First-principles data

The reaction Pb (adatom) + Sb (top layer) → Pb (top layer) + Sb (adatom) (incorporation of an adatom) on clean Si(001)-(2×1) with its surface layer replaced by Sb (2.36 nm² cell) was studied in r²SCAN+rVV10, where its mean length of the Pb atom's bonds to the host (as an adatom) equals 3.24 Å.
Within r²SCAN+rVV10, a neutral Pb atom on Si's site in clean Si(001)-(2×1) with its surface layer replaced by As (2.36 nm² cell) (remark: includes a rearrangement of the surface) is found to have a mean length of the Pb atom's bonds to the host (in the third atomic layer (under a dimer row)) of 2.55 Å.